Calculated properties

compound, symmetry, functional, computed electronic band gap [eV]
Bi3SbTe4S2, Pm, MGGAC, 0.89